crystal; expt.; method; remark; result
film of cubic ScAl3(111) on trigonal ZrSe2(0001); -; r²SCAN+rVV10 with HSE06 band edges; this method failed a lab check: a barrier's change between two metals on one substrate; "electron injection barrier 0.150 eV; hole injection barrier 0.695 eV"
film of cubic V3Sb(100) on cubic TbN(100); -; r²SCAN+rVV10 with HSE06 band edges; "this method failed a lab check: a barrier's change between two metals on one substrate; 4f levels left out"; "electron injection barrier -0.315 eV; hole injection barrier 1.04 eV"
P42/mnm CrO2(110) on Imma Zn2SnO4(001) [spinel (100)]; -; r²SCAN+rVV10 with HSE06 band edges; this method failed a lab check: a barrier's change between two metals on one substrate; "electron injection barrier 1.73 eV; hole injection barrier 1.08 eV"
P-62m Pd2Si(0001) on R-3 Y6WO12(11-20); -; r²SCAN+rVV10 with HSE06 band edges; this method failed a lab check: a barrier's change between two metals on one substrate; "electron injection barrier 1.47 eV; hole injection barrier 2.95 eV"
film of cubic Ag(110) on orthorhombic KCuO2(010); -; r²SCAN+rVV10 with HSE06 band edges; this method failed a lab check: a barrier's change between two metals on one substrate; "electron injection barrier 0.661 eV; hole injection barrier 2.28 eV"
Pt(111) deposited on polar orthorhombic hafnia-type HfO2(100); Pt on HfO2: Schottky barrier for electrons = 3.3 eV (film, from band gap minus valence band offset, XPS); r²SCAN+rVV10 with HSE06 band edges; -; electron injection barrier 2.53 eV
film of cubic Pb(100) on orthorhombic SrH2(100); -; r²SCAN+rVV10 with HSE06 band edges; this method failed a lab check: a barrier's change between two metals on one substrate; "electron injection barrier 1.80 eV; hole injection barrier 2.41 eV"
Sn(100) deposited on PbWO4(101); -; r²SCAN+rVV10 with HSE06 band edges; -; electron injection barrier 1.86 eV
film of cubic Co(110) on tetragonal CaWO4(112); -; r²SCAN+rVV10 with HSE06 band edges; this method failed a lab check: a barrier's change between two metals on one substrate; "electron injection barrier 1.08 eV; hole injection barrier 4.50 eV"
Pm-3m MgPd(100) on Pnma ThS2(100); -; r²SCAN+rVV10 with HSE06 band edges; this method failed a lab check: a barrier's change between two metals on one substrate; "electron injection barrier -0.0157 eV; hole injection barrier 1.66 eV"
Pt(111) on CdF2(111) (fluorite structure); -; r²SCAN+rVV10 with HSE06 band edges; -; electron injection barrier 1.36 eV
GaN with an a-Ga0.6Si0.4O1.03N0.44 overlayer; -; r²SCAN with hybrid band edges; "a learned potential made the glass; this method failed a lab check: barrier for electrons"; CBO (Ga0.6Si0.4O1.03N0.44 minus GaN) 1.55 eV
film of cubic ZrB12(111) on monoclinic ZnSiO3(100); -; r²SCAN+rVV10 with HSE06 band edges; this method failed a lab check: a barrier's change between two metals on one substrate; "electron injection barrier 1.45 eV; hole injection barrier 4.10 eV"
film of tetragonal FePt(001) on cubic ZnTe(100); -; r²SCAN+rVV10 with HSE06 band edges; this method failed a lab check: a barrier's change between two metals on one substrate; "electron injection barrier 1.60 eV; hole injection barrier 0.432 eV"
Fm-3m TaC(100) on P-4m2 Ga2AsP(100) [zincblende (110)], fit 3; -; r²SCAN+rVV10 with HSE06 band edges; this method failed a lab check: a barrier's change between two metals on one substrate; "electron injection barrier 1.11 eV; hole injection barrier 0.651 eV"
RuO2(110)/ZrSe2 monolayer junction; -; r²SCAN+rVV10 with HSE06 band edges; this method failed a lab check: a barrier's change between two contacts, against spectra; "electron injection barrier 0.575 eV; hole injection barrier 0.467 eV"